First-principles data

Task: estimate the r2SCAN+rVV10 result for InSb₃S₆ in R3m.
Answer: volume per atom 23.9 A^3/atom

Task: estimate the r²SCAN result for FePd2Pt5 in P4/mmm.
Answer: E_form -0.18 eV/atom

Q: What does r²SCAN give for LaNb2Ge2 in I4/mmm?
A: The magnetic moment per atom is 0.00 μ_B/atom.

Q: What does r²SCAN give for KGe₂N₃ in Cmc2₁?
A: The magnetic moment per atom is 0.00 μ_B/atom.

Task: estimate the r²SCAN result for YIr2P in I41/amd.
Answer: crystal density 12.14 g/cm3, decomposition energy ΔE_d (compound minus competing phases) -9 meV per atom, cohesive energy 6.54 eV/atom and N(E_F) 0.43 per eV per atom

Task: estimate the rev-vdW-DF2 result for HfTe3 in P21/m.
Answer: magnetic moment per atom 0.00 μ_B/atom

Q: What does r²SCAN give for the (100) surface of defect chalcopyrite CdIn2Te4 in I-4?
A: The specific surface energy is 0.37 J m⁻².

Q: What does r²SCAN give for C15 CaPd₂?
A: The r2SCAN resistivity of a square wire of width 8 nm at 300 K, including any spin-orbit correction is 41.2 μΩ cm, the τ_Drude (300 K, r2SCAN, SOC-corrected where applicable) is 16.6 fs, the Ziman resistivity ρ_e-ph at T = 77 K (r²SCAN plus SOC correction, if any) is 4.10 μΩ cm, the unscreened plasma frequency (r2SCAN, spin-orbit corrected where applicable) is 3.82 eV, the r2SCAN phonon-limited temperature coefficient of resistivity α at 300 K with any correction for spin-orbit coupling is 0.346 % per K and the maximum-to-minimum directional resistivity ratio is 1.00.

Task: estimate the r²SCAN result for the (010) surface plane of calcium pyroniobate in C2/m.
Answer: specific surface energy 0.81 J m⁻²

Task: estimate the r²SCAN result for the (110) surface plane of Zn₃BeSe₄ in I-42m.
Answer: specific surface energy 0.45 J m⁻²

Task: estimate the r2SCAN+rVV10 result for the (01-12) surface plane of Co₃Te₈ in R-3.
Answer: specific surface energy 0.67 J m⁻²

Q: What does Boltzmann equation in r2SCAN give for BiCu₃Se₄ in I-42m?
A: The off-diagonal fraction κ_OD/κ_L at 300 K (BTE, r2SCAN) is 4.21 % and the average phonon linewidth-to-frequency ratio at 300 K from the Boltzmann transport equation with r2SCAN is 2.61 %.

Q: What does linear response in r2SCAN give for Ti₂InC in P6₃/mmc?
A: The electron-phonon mass enhancement parameter λ at the r2SCAN level is 0.13.

Task: estimate the r2SCANh result for ZnSc2O4 in C2/m.
Answer: calculated minimum direct energy gap 4.30 eV, crystal density 4.45 g/cm3 and decomposition energy ΔE_d (compound minus competing phases) 126 meV per atom

Q: What does r²SCAN give for zinc blende beryllium oxide?
A: The electronic dielectric constant is 2.96, the wavenumber of the lowest optical phonon at the Γ point is 722 cm-1 and the highest zone-centre phonon wavenumber with the longitudinal-optical (LO) correction is 1103 cm-1.
Measurements on BeO (alpha, P63mc) find an electronic permittivity of 3 (300 K, approximate).

Task: estimate the r2SCANh result for Li₂ThTe₃ in C2/m.
Answer: static ε_r 22.2

Task: estimate the Boltzmann equation in the hybrid HSE06 result for nickel(II) oxide in Fm-3m (remark: without scattering by spins).
Answer: κ_ph anisotropy ratio (max/min, 300 K, HSE06-BTE) 1.00, lattice contribution to the thermal conductivity at 300 K, minimized over direction (Boltzmann equation, HSE06 hybrid functional) 39.92 W m⁻¹ K⁻¹ and κ_l,avg (HSE06, T = 300 K) 39.9 W m⁻¹ K⁻¹
When NiO (Fm-3m) is measured, the thermal conductivity is 0.37 W/(cm K) (single crystal, 310 K).

Task: estimate the r²SCAN result for Al4C2SeS in I-4 (temperature: 900).
Answer: lattice thermal conductivity along the c axis at 900 K (BTE, r2SCAN) 10.29 W m⁻¹ K⁻¹

Task: estimate the r²SCAN result for Th₃WN₆ in Cmc2₁.
Answer: volume per atom 16.2 A^3/atom

Q: What does HSE give for double perovskite LiLa₂SbO₆?
A: The E_form is -2.70 eV/atom.

Task: estimate the phonons alone in r2SCAN, at 300 K result for Li₆Mg in R-3.
Answer: electron mean free path λ at 300 K (r2SCAN, with any SOC correction) 8.7 nm and phonon-limited electrical resistivity at 300 K (r2SCAN, including any spin-orbit correction) 15.06 μΩ cm

Q: What does r²SCAN give for Hg4O3F2 in C2/c?
A: The magnetic moment per atom is 0.00 μ_B/atom.

Task: estimate the r²SCAN result for Ni₃RhSi₄ in Pm.
Answer: root-mean-square Fermi speed ⟨v_F²⟩^(1/2) 5.92 10⁵ m/s, a-axis plasma frequency 4.74 eV, plasma frequency along the b axis 4.72 eV and plasma frequency ω_p along c 2.98 eV

Q: What does r2SCAN, of the electrons alone, at long wavelengths give for Ca6TiO8 in Fm-3m?
A: The birefringence Δn is 0.000 and the refractive index n is 1.892.

Q: What does r²SCAN give for sodium tetratellurite in P-1?
A: The phonon thermal conductivity κ_ph in the direction where it is highest, from the Boltzmann equation with r2SCAN at 300 K is 1.88 W m⁻¹ K⁻¹.

Task: estimate the r2SCAN with spin-orbit coupling, by independent particles and with the shift to G0W0's gap, at long wavelengths result for Al₂TeSe in R3m (gap: G0W0, wavelength: 589, thickness: 500).
Answer: independent-particle refractive index with SOC in the long-wavelength limit 2.54 and long-wavelength birefringence in the independent-particle approximation with spin-orbit coupling 0.136

Q: What does r²SCAN give for SrMgCr(PO₄)₂ in P-1?
A: The volume per atom is 11.8 A^3/atom.

Task: estimate the r²SCAN result for SrY2Se4 in Pnma.
Answer: phonon thermal conductivity κ_ph in the direction where it is highest, from the Boltzmann equation with r2SCAN at 300 K 2.91 W m⁻¹ K⁻¹

Task: estimate the r²SCAN result for the (30-32) surface plane of HfCoGa in P-62m.
Answer: vacuum work function 4.18 eV

Q: What does r²SCAN give for ScHf₂N₂ in Immm?
A: The crystal density is 10.18 g/cm3, the decomposition energy ΔE_d (compound minus competing phases) is 124 meV per atom, the cohesive energy is 6.90 eV/atom and the N(E_F) is 0.46 per eV per atom.

Q: What does GGA-PBEsol give for ScHfN₂ in R-3m?
A: The electron-phonon-coupling-weighted log-average phonon energy is 38.7 meV, the defect-free London length λ_L is 35 nm, the intrinsic coherence length ξ_0 is 1136 nm and the λ × mean-squared phonon energy is 952 meV².

Task: estimate the r²SCAN result for TbCu4Al8 in I4/mmm.
Answer: E_form -0.35 eV/atom